Task: estimate the optB88-vdW result for As substituting for Sb (site 1 of 3) in Sr2Ni3AuSb4 in C222 (1 in 12).
Answer: density of states within about 0.4 eV of the Fermi energy 0.507 states/eV per atom